First-principles data

| formula | case | theory | remark | result |
|---|---|---|---|---|
| HNMe2 adsorbed on hydroxylated hexagonal La2O3(0001), with 10.0 OH per nm² | molecular adsorption, coverage 0.83 nm⁻² | r2SCAN+rVV10 | not checked against measurements; one of several forms of this termination; the surface is metastable, as it has a lower form; a bond of the surface opens | E_ad (negative values indicate attraction to the surface) -0.85 eV |
| N2 adsorbed on the Mo(110) surface precovered with 5.3 × 10^14 CN/cm² | slab cell with a surface area of 1.12 nm² | rev-vdW-DF2 | this method missed its lab check on clean surfaces | adsorption energy, with more negative values meaning stronger binding -0.74 eV; shift in adsorption energy vs. the clean surface (positive if weaker) 0.87 eV |
| AlMe2(OiPr) adsorbed on α-cristobalite SiO2(101) with 2.4 OSiMe3 and 2.4 OH per nm² | coverage 0.61 per nm², intact | ωB97M-V//r2SCAN+rVV10 | not checked against measurements; distant slab atoms move, so it may depend on the cell's size; one of several forms of this termination; counts from the monomer, though the vapour can be largely dimers | E_ad (negative values indicate attraction to the surface) -1.25 eV |
| HCl adsorbed on fluorinated MgO(111), with 13.1 bridging F per nm² | molecular adsorption, coverage 1.09 nm⁻² | ωB97M-V//r2SCAN+rVV10 | not checked against measurements | E_ad (negative values indicate attraction to the surface) -0.12 eV |
| NbCl5/C54-TiSi2(001), clean surface | molecular adsorption, coverage 0.64 nm⁻² | optB88-vdW | not checked against measurements; the thin slab distorts; the surface is metastable, as it has a lower form | E_ad (negative values indicate attraction to the surface) -5.51 eV |
| HfCl4 on fluorinated bixbyite Y2O3(111) (3.1 bridging F/nm²) | molecular adsorption, coverage 0.52 nm⁻² | RPA@PBEsol//r2SCAN+rVV10 | not checked against measurements; partly dissociated, with a bond stretched by over 18% | E_ad (negative values indicate attraction to the surface) -2.94 eV |
| atomic F adsorbed on bare ZrN(100) | coverage 0.73 per nm² | RPBE | the same calculation in r2SCAN+rVV10 missed its lab check; the program warned about an electronic state | E_ad (negative values indicate attraction to the surface) -5.77 eV; E_ads (vs. ½ F2) -4.79 eV |
| N2(ads) on TiN(111) with NH termination, one NH on every next nitrogen lattice site | molecular adsorption, coverage 1.08 nm⁻² | vdW-DF2 | not checked against measurements; an idealized termination | E_ad (negative values indicate attraction to the surface) -0.13 eV |
| c-[CH2CH2CH2CHCH] adsorbed on CoSi2(111) with Si termination | - | RPBE//rev-vdW-DF2 | the same calculation in rev-vdW-DF2 missed its lab check | adsorption energy, with more negative values meaning stronger binding 0.24 eV; E_form using CH4 gas and H2 gas as references 5.61 eV |
| SiH3(NiPr2) adsorbed on OH-terminated amorphous InGaZnO4 (6.9 OH nm⁻²) | molecular adsorption, coverage 0.86 nm⁻² | HSE06-D3//r2SCAN+rVV10 | not checked against measurements; one small patch, and a learned potential made the glass; the surface is metastable, as it has a lower form | E_ad (negative values indicate attraction to the surface) -0.99 eV |
| InMe3 adsorbed on fluorinated bixbyite In2O3(111), with 3.4 bridging F per nm² | molecular adsorption, coverage 0.56 nm⁻² | rev-vdW-DF2//r2SCAN+rVV10 | not checked against measurements; partly dissociated, with a bond stretched by over 18%; at best metastable, as a reacted form is lower in r2SCAN+rVV10; a bond of the surface opens | E_ad (negative values indicate attraction to the surface) -1.08 eV |
| AlCl3 adsorbed on an amorphous HfO2 surface carrying 6.7 F per nm² | molecular adsorption, coverage 0.84 nm⁻² | ωB97M-V//r2SCAN+rVV10 | not checked against measurements; one small patch, and a learned potential made the glass; counts from the monomer, though the vapour can be largely dimers; the surface is metastable, as it has a lower form | E_ad (negative values indicate attraction to the surface) -2.29 eV |
| NO adsorbate on Mo5Si3(110), Si-terminated | - | optB88-vdW//rev-vdW-DF2 | the same calculation in rev-vdW-DF2 missed its lab check | adsorption energy, with more negative values meaning stronger binding -2.83 eV; formation energy w.r.t. NH3(g) + H2O(g) + H2(g) 1.27 eV |
| β-Si3N4(0001) with 6.0 Si-H and 6.0 NH per nm² and adsorbed SiCl4 | molecular adsorption, coverage 0.67 nm⁻² | HSE06-D3//r2SCAN+rVV10 | not checked against measurements | E_ad (negative values indicate attraction to the surface) -0.53 eV |
| MeOH adsorbed on Si0.5Ge0.5(100)-(2×1), with one H on each dimer atom | molecular adsorption, coverage 0.82 nm⁻² | ωB97M-V//r2SCAN+rVV10 | not checked against measurements; one random arrangement of the alloy | E_ad (negative values indicate attraction to the surface) -0.35 eV |
| ZrCl4 on chlorinated r-TiO2(110) with terminal and bridging Cl densities of 2.6 and 2.6 nm⁻² | molecular adsorption, coverage 0.87 nm⁻² | ωB97M-V//r2SCAN+rVV10 | not checked against measurements; depends on the slab's thickness | E_ad (negative values indicate attraction to the surface) -1.18 eV |